Calculated properties

When an O atom (neighbours Zn at 1.94 Å (which has 4 O), Zn at 1.97 Å (3 O), Zn at 2.04 Å (4 O), Zn at 2.06 Å (4 O); 3.19 Å from the defect) at an O vacancy holding one H (charge 0; as H on metal; the missing O was bonded to 4 Zn; nearest metals Zn at 1.9 Å, Zn at 1.9 Å, Zn at 1.9 Å, Zn at 2.7 Å and Zn at 2.9 Å) in amorphous Ga-Zn oxide (Ga:Zn = 1:5) is calculated with HSE06 on r2SCAN geometries (remark: a learned potential made the glass; it may ionize in a larger cell; this form is never the stable one in HSE06), the local s spin magnetization inside the PAW sphere is 0.005 electrons and the p-projected spin density integrated over the atomic PAW sphere is 0.038 electrons. When a Ga atom (neighbours O at 1.84, 1.87, 1.88 and 1.90 Å; nearest metal Zn at 3.21 Å; 4.65 Å from the defect) at an O vacancy (charge +1; the missing O was bonded to 1 In, 1 Ga and 1 Zn; nearest metals Ga at 1.9 Å, In at 2.1 Å, Zn at 2.7 Å, Zn at 2.8 Å and Zn at 3.4 Å) in InGaZnO4 in a low-density amorphous state at 5.53 g/cm³ is calculated with r²SCAN (remark: a learned potential made the glass; it may ionize in a larger cell; this form is never the stable one in HSE06), the local s spin magnetization inside the PAW sphere is 0.004 electrons, the p-projected spin density integrated over the atomic PAW sphere is 0.003 electrons and the d component of the site-projected spin magnetisation (PAW sphere) is 0.001 electrons. We ran HSE06 on r2SCAN geometries on a Zn atom (neighbours O at 1.88, 1.95, 1.99 and 2.14 Å; nearest metal Zn at 2.82 Å; 2.38 Å from the defect) at an O vacancy (charge +1; the missing O was bonded to 2 Ga and 2 Zn; nearest metals Ga at 1.9 Å, Zn at 2.4 Å, Zn at 2.4 Å, Ga at 2.7 Å and Ga at 3.5 Å) in amorphous oxide with a metal composition of In:Ga:Zn = 1:3:6 (remark: a learned potential made the glass; this form is never the stable one in HSE06) and found that its local s spin magnetization inside the PAW sphere is 0.001 electrons, its p-projected spin density integrated over the atomic PAW sphere is 0.002 electrons and its d component of the site-projected spin magnetisation (PAW sphere) is 0.006 electrons. When an O atom (neighbours Zn at 2.01 Å (which has 4 O), Zn at 2.02 Å (4 O), In at 2.06 Å (4 O), Zn at 2.07 Å (4 O); 2.97 Å from the defect) at an O vacancy (charge +1; the missing O was bonded to 2 In and 2 Zn; nearest metals Zn at 2.0 Å, In at 2.3 Å, Zn at 2.5 Å, In at 2.9 Å and Zn at 3.3 Å) in amorphous indium-zinc oxide (1:5 In:Zn) is calculated with r²SCAN (remark: a learned potential made the glass; it may ionize in a larger cell; this form is never the stable one in HSE06), the local s spin magnetization inside the PAW sphere is 0.008 electrons and the p-projected spin density integrated over the atomic PAW sphere is 0.054 electrons. We ran LAK on r2SCAN geometries on an H atom (neighbours Ga at 1.63 Å (which has 3 O), Zn at 1.90 Å (3 O); nearest O at 2.79 and 2.88 Å; H at 2.27 Å) at an O vacancy holding two H (charge +1; as two H on metals; the missing O was bonded to 1 Ga and 2 Zn; nearest metals Ga at 1.9 Å, Zn at 2.0 Å, Zn at 2.2 Å, Zn at 3.2 Å and Ga at 3.3 Å) in amorphous oxide with a metal composition of In:Ga:Zn = 1:1:2 (remark: a learned potential made the glass; the structure isn't a minimum in HSE06; this form is never the stable one in HSE06) and found that its local s spin magnetization inside the PAW sphere is 0.019 electrons. We ran LAK on r2SCAN geometries on a Ga atom (neighbours O at 1.81, 1.85, 1.88 and 1.88 Å; nearest metal Ga at 3.01 Å; 4.17 Å from the defect) at an O vacancy (charge +1; the missing O was bonded to 2 Ga and 1 Zn; nearest metals Ga at 1.5 Å, Zn at 2.3 Å, Ga at 2.4 Å, Ga at 3.0 Å and Ga at 3.1 Å) in amorphous gallium-zinc oxide (2:1 Ga:Zn) (remark: a learned potential made the glass; this form is never the stable one in HSE06) and found that its local s spin magnetization inside the PAW sphere is 0.002 electrons, its p-projected spin density integrated over the atomic PAW sphere is 0.003 electrons and its d component of the site-projected spin magnetisation (PAW sphere) is 0.001 electrons. We ran LAK on r2SCAN geometries on an O atom (neighbours Ga at 1.82 Å (which has 3 O), Ga at 1.87 Å (5 O), Ga at 1.89 Å (5 O); 3.2 Å from the defect) at an O vacancy (charge +1; the missing O was bonded to 3 Ga; nearest metals Ga at 1.8 Å, Ga at 1.9 Å, Ga at 2.2 Å, Ga at 3.4 Å and Ga at 3.5 Å) in amorphous Ga2O3 (remark: a learned potential made the glass; this form is never the stable one in HSE06) and found that its local s spin magnetization inside the PAW sphere is 0.005 electrons and its p-projected spin density integrated over the atomic PAW sphere is 0.041 electrons. When a Zn atom (neighbours O at 1.93, 1.94 and 1.97 Å; nearest metal Ga at 3.09 Å; 1.9 Å from the defect) at an O vacancy (charge +1; the missing O was bonded to 2 Ga and 1 Zn; nearest metals Ga at 1.9 Å, Zn at 1.9 Å, Ga at 2.5 Å, Zn at 3.0 Å and Ga at 3.4 Å) in amorphous gallium-zinc oxide (1:1 Ga:Zn) is calculated with HSE06 on r2SCAN geometries (remark: a learned potential made the glass; this form is never the stable one in HSE06), the local s spin magnetization inside the PAW sphere is 0.025 electrons, the p-projected spin density integrated over the atomic PAW sphere is 0.035 electrons and the d component of the site-projected spin magnetisation (PAW sphere) is 0.009 electrons. When an H atom (neighbours Zn at 1.67 Å (which has 4 O), In at 1.94 Å (4 O); nearest O at 2.53 and 2.73 Å; H at 2.11 Å) at an O vacancy holding two H (charge +1; as two H on metals; the missing O was bonded to 1 In, 1 Ga and 2 Zn; nearest metals In at 1.8 Å, Zn at 2.2 Å, Zn at 2.2 Å, Ga at 2.3 Å and Zn at 3.5 Å) in amorphous In-Ga-Zn oxide (In:Ga:Zn = 2:1:1) is calculated with LAK on r2SCAN geometries (remark: a learned potential made the glass; the structure isn't a minimum in HSE06; this form is never the stable one in HSE06), the local s spin magnetization inside the PAW sphere is 0.117 electrons. We ran LAK on r2SCAN geometries on an In atom (neighbours O at 2.12, 2.13 and 2.14 Å; nearest metal In at 3.14 Å; 1.74 Å from the defect) with the most spin in its sphere at an O vacancy (charge +1; the missing O was bonded to 1 In and 2 Ga; nearest metals In at 1.7 Å, Ga at 2.0 Å, Ga at 2.0 Å, Ga at 3.6 Å and Ga at 3.8 Å) in amorphous oxide with a metal composition of In:Ga:Zn = 1:2:1 (remark: a learned potential made the glass; this form is never the stable one in HSE06) and found that its local s spin magnetization inside the PAW sphere is 0.198 electrons, its p-projected spin density integrated over the atomic PAW sphere is 0.104 electrons and its d component of the site-projected spin magnetisation (PAW sphere) is -0.007 electrons. We ran LAK on r2SCAN geometries on an In atom (neighbours O at 2.07, 2.08, 2.13 and 2.23 Å; nearest metal In at 2.86 Å; 4.76 Å from the defect) at an O vacancy (charge +1; the missing O was bonded to 2 In and 2 Zn; nearest metals Zn at 2.1 Å, Zn at 2.2 Å, In at 2.3 Å, In at 2.6 Å and Zn at 3.3 Å) in amorphous indium-zinc oxide (1:2 In:Zn) (remark: a learned potential made the glass; it may ionize in a larger cell; this form is never the stable one in HSE06) and found that its local s spin magnetization inside the PAW sphere is 0.059 electrons, its p-projected spin density integrated over the atomic PAW sphere is 0.055 electrons and its d component of the site-projected spin magnetisation (PAW sphere) is 0.011 electrons.